formula	symmetry	method	remark	result
half-Heusler TaPtGa	-	r²SCAN	signs depend on the cell's orientation	electronic EO coefficient r41^el -1.20 pm/V
GaPSe2S2	#16	r²SCAN and r²SCAN+rVV10	signs depend on the cell's orientation	electronic EO coefficient r52^el 1.32 pm/V; electronic EO coefficient r41^el 1.23 pm/V; electronic EO coefficient r63^el 1.13 pm/V